Computed values

Task: estimate the HSE06 on r2SCAN geometries result for a Zn atom (bonded to 4 O; 3.28 Å from the defect) at an O vacancy (charge +2; the missing O was bonded to 2 Ga and 1 Zn; nearest metals Zn at 1.8 Å, Ga at 2.1 Å, Ga at 2.6 Å, Zn at 3.0 Å and Ga at 3.3 Å) in amorphous ternary oxide containing gallium and zinc in a mole ratio of 2 to 1 (remark: such values missed their lab check; a learned potential made the glass).
Answer: quadrupole coupling C_Q of ⁶⁷Zn 9.4 MHz

Task: estimate the r2SCAN+rVV10 result for the etch step (*O)3Si(NH2) + HF(g) → (*O)3SiF + NH3(g) (HF replacing NH2) on (101) face of α-cristobalite SiO2 carrying 4.9 NH2 per nm² (1.63 nm² cell) (remark: the surface is metastable, as it has a lower form).
Answer: change in the cell's outward dipole (after the step, with any gaseous product gone, from the surface before the step) -0.37 e Å

Task: estimate the LAK on r2SCAN geometries result for a Ga atom (bonded to 5 O; 3.30 Å from the defect) at an O vacancy holding two H (charge 0; as two H on metals; the missing O was bonded to 3 Ga; nearest metals Ga at 1.8 Å, Ga at 1.9 Å, Ga at 2.0 Å, Ga at 2.8 Å and Ga at 3.2 Å) in Ga2O3 in the amorphous state (remark: such values missed their lab check; a learned potential made the glass).
Answer: quadrupole coupling C_Q of ⁷¹Ga -11.6 MHz

Q: What does HISS give for Li_{C} in cubic diamond (C) (net spin 3 μB at charge 0 and 2 μB at charge -1) (remark: the spin is unsure)?
A: The mass-weighted displacement ΔQ between the charge states (0/-1) is 0.91 amu^½ Å and the largest displacement of an atom between the charge states (0/-1) is 0.19 Å.

Q: What does r²SCAN give for Hf0.5Zr0.5O2, antipolar o-phase (Pbca), La on 6.25% of cation sites, 1.56% of O sites vacant for charge compensation and another 3.12% of O sites vacant without compensation (stress-free, one quasi-random Hf15Zr15La2O61 cell) (remark: not checked against measurements)?
A: The shortest edge of the pseudocubic cell is 5.043 Å, the middle edge of the pseudocubic cell is 5.111 Å and the longest edge of the pseudocubic cell is 5.275 Å.

Task: estimate the r2SCAN+rVV10//rev-vdW-DF2 result for BiBr3 sublimation as Bi2Br6 vapor (2 formula units per gas molecule) (layered structure, space group C2/m, 2 formula units per primitive cell) (remark: the same calculation in rev-vdW-DF2 missed its lab check on differences between like compounds).
Answer: static sublimation energy (no vibrations) 215.3 kJ/mol and sublimation enthalpy at 298 K 210.6 kJ/mol

Task: estimate the ωB97M-V//ωB97X-D3(BJ) result for the gas-phase proton-transfer reaction GeH4 + PH3 → GeH3PH2 + H2.
Answer: reaction enthalpy at 298 K -5.0 kJ/mol, Gibbs energy of reaction at 100 °C and 1 bar -3.5 kJ/mol, Gibbs energy of reaction at 200 °C and 1 bar -3.7 kJ/mol, Gibbs energy of reaction at 300 °C and 1 bar -4.3 kJ/mol and Gibbs energy of reaction at 400 °C and 1 bar -5.2 kJ/mol

Q: What does r2SCAN+rVV10 give for the reaction O-AlMeCl* + H2O → O-AlCl(OH)* + CH4 (co-reactant's ligand exchange; following O-H* + AlMe2Cl → O-AlMeCl* + CH4; the grafted Al is bonded to one O and one OH of the surface) on a-HfO2 (6.7 OH/nm²) (1.19 nm² cell) (remark: one patch of a glass that a learned potential made)?
A: The highest occupied level of the slab (after the step, with any gaseous product gone, relative to vacuum) is -6.13 eV, the lowest unoccupied level of the slab (after the step, with any gaseous product gone, relative to vacuum) is -1.80 eV and the change in the cell's outward dipole (after the step, with any gaseous product gone, from the surface before the step) is 0.18 e Å.

Task: estimate the binary-encounter-Bethe (BEB) theory on Hartree-Fock orbitals with an ωB97M-V threshold result for gaseous GaH (name: gallium monohydride) (remark: this method missed its lab check).
Answer: peak total electron-impact ionization cross section 4.26 Å²

Q: What does r²SCAN give for Ge on Zr's site next to Si on Zr's site in monoclinic ZrO2 (P21/c) (in its lowest form at each charge) (remark: its two charges lie on unlike sites or axes; not checked against measurements)?
A: The transition level above valence band (0/-2) is 3.02 eV, the pressure coefficient of the transition level's height above the valence band (0/-2) is 59 meV/GPa and the pressure coefficient of the transition level's depth below the conduction band (0/-2) is -58 meV/GPa.

Task: estimate the HSE06 result for Rh_{Hf} in ordered Hf0.5Zr0.5O2 (Pc, no. 7) (net spin 1 μB at charge -2 and 0 μB at charge -3, in a metastable form at charge -2) (remark: the host also self-traps holes; such barriers missed their lab check, and real ones can be far lower).
Answer: Marcus capture barrier (hole capture at charge -3) 1.28 eV

Q: What does HSE06 give for the Si_{Al}–H_{i} pair in α-Al2O3 (net spin 1 μB at charge +1 and 0 μB at charge 0, in a metastable form at charge +1) (remark: one charge is never the lowest (negative U))?
A: The transition level above valence band (+1/0) is 4.08 eV and the transition level below conduction band (+1/0) is 4.04 eV.

Q: What does binary-encounter-Bethe (BEB) theory on G0W0 levels//ωB97X-D3(BJ) give for gaseous GaMe(tBu) (name: (tert-butyl)(methyl)gallium) (remark: not checked against measurements)?
A: The total electron-impact ionization cross section at 8 eV is 0.203 Å², the total electron-impact ionization cross section at 10 eV is 0.725 Å², the total electron-impact ionization cross section at 12 eV is 1.38 Å², the total electron-impact ionization cross section at 15 eV is 3.34 Å², the total electron-impact ionization cross section at 20 eV is 7.70 Å² and the total electron-impact ionization cross section at 30 eV is 13.7 Å².

Task: estimate the TASK on r2SCAN geometries result for wz-CdS (P6_3mc) with Ga substituting on 6.25% of the Cd sites, 1.2×10²¹ cm⁻³ (periodic array of neutral dopants, at the undoped r2SCAN+rVV10 lattice, no spin-orbit coupling) (remark: not checked against measurements; the mass is rough, as the band is strongly mixed).
Answer: band velocity relative to the undoped band's (corrected for the array's band folding, at the Fermi surface) 1.03

Task: estimate the HSE06 on r2SCAN geometries result for Si3Ge (space group P-4m2) in which O replaces 2.08% of the Si atoms (7.5×10²⁰ cm⁻³) (ordered alloy, periodic array of neutral dopants, site beside 2 Si and 2 Ge, at the undoped r2SCAN lattice, site symmetry mm2, no spin-orbit coupling) (remark: not checked against measurements).
Answer: energy of the conduction valley at 0.33 of the way from Γ to Z relative to the band edge (undoped host) 0.179 eV

Q: What does RPBE give for an unsaturated bond on a Si atom bonded to three O atoms, close to the interface of SiO2 on Si(001) (3.1 Å into the amorphous SiO2 from interface 1, total charge 0, reaction: Si-H + H2O → Si-OH + H2) (remark: one path at one site in one model; not checked against measurements)?
A: The forward barrier is 1.79 eV, the reverse barrier is 2.26 eV and the reaction energy (final less initial state) is -0.47 eV.

Task: estimate the HSE06 result for Ga on As's site near the interface of pseudomorphic Al0.25Ga0.75As on GaAs(001) (0.9 Å into the GaAs from interface 1, at a site bonded to 4 Ga) (remark: one site in one model; one charge is only metastable; not converged with the cell's size; this method missed its lab check).
Answer: transition level above valence band of GaAs (+2/+1) -0.24 eV, transition level below conduction band of GaAs (+2/+1) 1.48 eV, transition level above valence band of Al0.25Ga0.75As (+2/+1) -0.10 eV and transition level below conduction band of Al0.25Ga0.75As (+2/+1) 1.67 eV

Task: estimate the r²SCAN result for an O atom (bonded to 2 Ga and 1 Zn; 3.43 Å from the defect) at an O vacancy holding two H (charge +2; as one H on metal and a hydroxyl; the missing O was bonded to 4 Zn; nearest metals Zn at 1.8 Å, Zn at 1.9 Å, Zn at 2.1 Å, Zn at 2.4 Å and Zn at 3.4 Å) in amorphous ternary oxide containing gallium and zinc in a mole ratio of 1 to 2 (remark: such values missed their lab check; a learned potential made the glass).
Answer: quadrupole coupling C_Q of ¹⁷O 4.64 MHz and field-gradient asymmetry η 0.88

Task: estimate the PBEsol result for the band of the C-H stretch of CH bonded to two C and Ru (5 modes per cell) at the reacting site after the step RuCp2 → Ru(C5H5)* + C5H5* on bare (110)-oriented Ta (1.2 nm² cell) (remark: not checked against measurements; the product may have lower forms).
Answer: infrared intensity (per cell, field normal to the surface) 1.6 km/mol

Task: estimate the HSE06 result for the Ga_{Al}–Li_{Al} pair in wurtzite AlN (P63mc, no. 186) (charge -1, spin 1/2, about Cs symmetry, nucleus: N with 2 Al at 1.88 Å, 1 Ga at 1.93 Å and 1 Li at 2.36 Å, with the most spin).
Answer: net p spin on the atom (in its PAW sphere) 0.494 electrons

Task: estimate the rev-vdW-DF2 on r2SCAN+rVV10 geometries result for the reaction Si-Si + CH3OH → Si-OCH3 + H-Si of one molecule with one Si-Si bond in hydrogenated amorphous silicon, with 10% H (modelled as H12Si108) (at one 2.36 Å bond picked as typical, with the attacked Si bonded to 4 Si, and the leaving Si to 4 Si at angles of 88°, 102° and 111° to the bond) (remark: not checked against measurements; a learned potential made the glass; some cells of the glass have a lower form).
Answer: energy of the molecule beside the bond before it reacts (relative to the free gas and the empty glass) 0.01 eV

Task: estimate the HSE06 on r2SCAN geometries result for silver interstitial in amorphous Zr2Al2O7 (charge 0, mean over cells) (remark: not checked against measurements; a learned potential made the glass; charge or spin leaves the guest in some cells).
Answer: barrier to migrate 10 Å from its lowest site 2.35 eV

Task: estimate the rev-vdW-DF2 result for the reaction Ru(tmm)(CO)3* → Ru(CO)3* + tmm* on Ru(10-15) precovered with 2.4 tmm per nm² (1.69 nm² cell, tmm: trimethylenemethane) (remark: the barrier may be far too high, as the path may not begin at the reactant's lowest pose).
Answer: Ru-C distance in the transition state (breaking bond) 2.75 Å, magnitude of the transition state's imaginary frequency (rigid slab) 170 cm-1, net Bader charge on the adsorbate in the transition state -1.59 e and zero-point correction to the forward barrier -0.13 eV

Task: estimate the rev-vdW-DF2 result for a parallel bilayer of GaS sliding from AbbA BccB to AbbA CaaC stacking (at +2% biaxial strain, sites lettered from the bottom, anions in capitals) (remark: the same calculation in r2SCAN+rVV10 missed its lab check).
Answer: width of a shear domain wall (Frenkel-Kontorova model) 4.03 nm